First-principles data

As measured, ThOF2 (phase not stated) has a density of 9.1 g/cm³. We ran r2SCAN on hexagonal ThOF2 (thorium oxyfluoride) (space group P63/m) and found that its density is 7.67 g/cm³ and its cohesive energy is 6.89 eV/atom.
We ran PBE on Ta2WOs3Si3 (space group Ima2) and found that its density is 15.02 g/cm³, its cohesive energy is 7.45 eV/atom and its states at Fermi level is 0.55 per eV per atom.
When monoclinic BiMnF8 (space group C2/m) is calculated with r2SCAN+U, the density is 4.95 g/cm³.
We ran r2SCAN on orthorhombic RbGe3As3 (space group Cmc21) and found that its density is 4.50 g/cm³, its energy above competing phases is -23 meV/atom and its cohesive energy is 3.26 eV/atom.
When Fe3O2Br5 (space group Imm2) is calculated with r2SCAN+U+rVV10, the density is 3.81 g/cm³ and the energy above competing phases is 141 meV/atom.
We ran r2SCAN+D4 on (C2N2SCl2)(Cl2) (space group P21/m) and found that its density is 1.89 g/cm³ and its energy above competing phases is 207 meV/atom.
We ran r2SCAN on CaNi2Al5 (space group Immm) and found that its density is 3.65 g/cm³, its energy above competing phases is 25 meV/atom, its cohesive energy is 4.18 eV/atom and its states at Fermi level is 0.33 per eV per atom.
We ran r2SCAN on hexagonal KTiCl3 (space group P63/mmc) and found that its density is 2.51 g/cm³, its energy above competing phases is 7 meV/atom and its cohesive energy is 3.88 eV/atom.
We ran PBE on RbBrCl4 (space group I4/mcm) and found that its density is 2.40 g/cm³, its energy above competing phases is 43 meV/atom and its cohesive energy is 2.01 eV/atom.
We ran PBE on LiScS2 (space group I41/amd) and found that its density is 2.69 g/cm³, its energy above competing phases is 25 meV/atom and its cohesive energy is 4.73 eV/atom.
We ran r2SCAN+rVV10 on monoclinic Ca2LuI6 (space group P2/m) and found that its density is 4.86 g/cm³, its energy above competing phases is 60 meV/atom, its cohesive energy is 3.60 eV/atom and its states at Fermi level is 0.00 per eV per atom.
When tetragonal Mn2MoO5 (space group I41/amd) is calculated with r2SCAN+U, the density is 4.18 g/cm³.
When hexagonal LiSiN (space group P63mc) is calculated with r2SCAN+rVV10, the density is 2.53 g/cm³, the energy above competing phases is 306 meV/atom and the cohesive energy is 4.44 eV/atom.
When Cu3Au-type MnPt3 is calculated with r2SCAN, the density is 17.80 g/cm³, the energy above competing phases is -41 meV/atom, the cohesive energy is 5.58 eV/atom and the states at Fermi level is 0.72 per eV per atom.
We ran PBE on hexagonal MoCrC2 (space group P-6m2) and found that its density is 7.59 g/cm³, its energy above competing phases is 92 meV/atom, its cohesive energy is 6.56 eV/atom and its states at Fermi level is 0.27 per eV per atom.
As measured, V3Ga (A15 (Cr3Si type), Pm-3n) has a density of 6.6 g/cm³. We ran PBE on A15 V3Ga (space group Pm-3n) (no spin) and found that its density is 6.75 g/cm³, its cohesive energy is 4.87 eV/atom and its states at Fermi level is 2.18 per eV per atom.
When KLi4Br5 (space group P21) is calculated with r2SCAN+rVV10, the density is 2.91 g/cm³, the energy above competing phases is 46 meV/atom and the cohesive energy is 3.22 eV/atom.
We ran r2SCAN on monoclinic La9Ni2Te8 (space group C2/m) (treated as non-magnetic) and found that its density is 6.55 g/cm³, its cohesive energy is 4.87 eV/atom and its states at Fermi level is 0.64 per eV per atom.
When monoclinic Eu3BN2Cl3 (space group C2) is calculated with r2SCAN, the density is 4.89 g/cm³, the energy above competing phases is 71 meV/atom and the cohesive energy is 4.88 eV/atom.
When monoclinic YIn3Cl6 (space group P21/c) is calculated with r2SCAN+rVV10, the density is 3.69 g/cm³, the energy above competing phases is 27 meV/atom and the cohesive energy is 3.69 eV/atom.
We ran r2SCAN+D4 on monoclinic NOBr3 (space group P21/m) and found that its density is 3.19 g/cm³ and its energy above competing phases is 116 meV/atom.
When orthorhombic CsPdF5 (space group Immm) (treated as non-magnetic) is calculated with r2SCAN+rVV10, the density is 4.36 g/cm³ and the cohesive energy is 3.41 eV/atom.
When orthorhombic Li2TaN2F (space group Pmmn) is calculated with r2SCAN, the density is 6.88 g/cm³, the energy above competing phases is 26 meV/atom and the cohesive energy is 5.48 eV/atom.
We ran r2SCAN on orthorhombic Lu2MgSe4 (space group Cmmm) and found that its density is 6.56 g/cm³, its energy above competing phases is 102 meV/atom and its cohesive energy is 4.75 eV/atom.
When hexagonal Er3NiSi5 (space group P-62m) is calculated with r2SCAN, the density is 7.51 g/cm³, the energy above competing phases is 207 meV/atom and the states at Fermi level is 0.40 per eV per atom.
When trigonal Cs2SnGeBi2 (space group P3m1) is calculated with PBE, the density is 5.69 g/cm³, the energy above competing phases is 53 meV/atom, the cohesive energy is 2.46 eV/atom and the states at Fermi level is 0.02 per eV per atom.
Experimentally, CoS (P63/mmc) has a density of 5.95 g/cm³ and a cohesive energy of 4.1 eV per atom. We ran r2SCAN on tetragonal CoS (cobalt(II) sulfide) (space group P42/mmc) and found that its density is 4.61 g/cm³, its cohesive energy is 4.05 eV/atom and its states at Fermi level is 0.74 per eV per atom.
We ran r2SCAN on monoclinic SrTiGeO5 (space group C2/c) and found that its density is 4.69 g/cm³, its energy above competing phases is -19 meV/atom and its cohesive energy is 5.93 eV/atom.
We ran PBE on tetragonal ScTi2VZn2 (space group P4/mmm) and found that its density is 5.38 g/cm³, its energy above competing phases is 33 meV/atom, its cohesive energy is 3.89 eV/atom and its states at Fermi level is 1.34 per eV per atom.
We ran PBE on orthorhombic CeFe2B5C (space group Imm2) and found that its density is 6.66 g/cm³, its energy above competing phases is 86 meV/atom, its cohesive energy is 6.34 eV/atom and its states at Fermi level is 0.52 per eV per atom.
When rhombohedral NdTa3S6 (space group R32) is calculated with PBE, the density is 6.96 g/cm³ and the energy above competing phases is -77 meV/atom.
We ran r2SCAN+rVV10 on rock salt lutetium monotelluride and found that its density is 9.35 g/cm³, its cohesive energy is 4.81 eV/atom and its states at Fermi level is 0.528 per eV per atom.